DFT results

According to transition-state theory on optB88-vdW//r2SCAN+rVV10, tetrakis(dimethylamido)hafnium adsorbed on a full inhibitor layer of (dimethylamino)dimethyl(octyl)silane (bound by SiMe2(nOct)(NMe2) + H* → SiC10H23* + C2H7N; 2.8 per nm²) on a-SiO2 with an OH site density of 4.1 sites/nm² (1.45 nm² surface unit cell) (remark: not checked against measurements; one patch of a glass that a learned potential made; the slab has a lower form; with estimated vibrations) has a k_B T² d ln k_des/dT for molecular desorption at 250 °C of 1.20 eV, a log10 of the rate constant for non-dissociative desorption in s⁻¹ at 150 °C of 4.7, a log10 of the rate constant for non-dissociative desorption in s⁻¹ at 250 °C of 7.5 and a log10 of the rate constant for non-dissociative desorption in s⁻¹ at 350 °C of 9.3.
At the transition-state theory on rev-vdW-DF2//r2SCAN+rVV10 level, the reaction [C4H9S]* + Hf(MeCp)2Me2 → Me* + [C4H9S]Hf(MeCp)2Me (Hf(MeCp)2Me2 = dimethylbis(methylcyclopentadienyl)hafnium) at a full inhibitor layer of butanethiol (bound by BuSH → C4H9S* + ½ H2; 5.7 per nm²) on clean Ru(0001) surface (1.57 nm² surface unit cell, gas-phase pressure of 10 Pa) (remark: not checked against measurements; a structure isn't fully relaxed; an inhibitor lifts off the surface, over an unknown barrier; from a constrained structure, not a true saddle; the final products' energy is unknown; with estimated vibrations) shows a log10 of the net turnover frequency in s⁻¹ at 150 °C, neglecting competing reactions of -39.6, a log10 of the net turnover frequency in s⁻¹ at 250 °C, neglecting competing reactions of -32.7 and a log10 of the net turnover frequency in s⁻¹ at 350 °C, neglecting competing reactions of -27.9.
According to rev-vdW-DF2//r2SCAN+rVV10, the reaction O-H* + Si2H6 → O-SiH2(SiH3)* + H2 on amorphous HfO2 with 6.7 OH per nm² (1.19 nm² cell) (remark: r2SCAN+rVV10 missed its lab check on barriers; one patch of a glass that a learned potential made) has an activation barrier relative to the adsorbed state of 0.79 eV and an energy of the transition state with respect to the separated reactants of 0.28 eV.
At the RPBE//r2SCAN+rVV10 level, the reaction N-H* + Hf(NEtMe)4 → N-Hf(NEtMe)3* + HNEtMe (Hf(NEtMe)4 = tetrakis(ethylmethylamido)hafnium) on TiN(111) with NH adsorbed at full coverage in the would-be N positions of the next layer (1.47 nm² surface unit cell) (remark: not checked against measurements) shows a net reaction energy with reactants and products at infinite separation of 0.62 eV.
At the transition-state theory on rev-vdW-DF2//r2SCAN+rVV10 level, the reaction Ru(EtCp)2 → Ru(EtCp)* + EtCp* (Ru(EtCp)2 = bis(ethylcyclopentadienyl)ruthenium) at a full inhibitor layer of 1,2,4-triazole (bound by triazole → C2H2N3* + ½ H2; 5.4 per nm²), less one molecule per cell, on clean Cu(111) surface (1.48 nm² surface unit cell, gas-phase pressure of 10 Pa) (remark: not checked against measurements; a lower path may exist; from a constrained structure, not a true saddle; the inhibitors move aside, over an unknown barrier; with estimated vibrations) shows a log10 k_fwd (k_fwd in s⁻¹, adsorbed reactant) at 250 °C of -9.5.
According to transition-state theory on optB88-vdW//r2SCAN+rVV10, the reaction [C2H5S]* + HfCl4 → Cl* + [C2H5S]HfCl3* at a full inhibitor layer of ethanethiol (bound by EtSH → C2H5S* + ½ H2; 6.1 per nm²), less one molecule per cell, on clean W(110) surface (1.48 nm² surface unit cell, gas-phase pressure of 10 Pa) (remark: not checked against measurements; from a constrained structure, not a true saddle; the top may be a constrained point on the way into the layer; with estimated vibrations) has a log10 k_fwd (k_fwd in s⁻¹, adsorbed reactant) at 250 °C of 6.9.